Computed values

r2SCAN gives cubic Sc12Co6Sn (space group Im-3, No. 204) a D_calc of 4.64 g/cm³, an energy relative to the most stable decomposition products of 37 meV per atom, a cohesive energy per atom of 4.47 eV per atom and a density of states at the Fermi energy of 0.41 per eV per atom.
r2SCAN predicts that orthorhombic HfGe (space group Pnma, No. 62) has a bulk modulus of 137 GPa.